First-principles data

Ba3SrMg2Si4O14 [Cm] was studied in r2SCAN meta-GGA, where its cell volume per atom equals 14.9 Å^3/atom. AgCuZnSiTe4 [I-4] was studied in r2SCAN meta-GGA, where its highest directional κ_L at 300 K (r2SCAN) equals 3.01 W m-1 K-1.